With GAM, we obtain for Nb4Ru4CN3 (space group I4mm) a cell volume per atom of 12.1 Å³ per atom.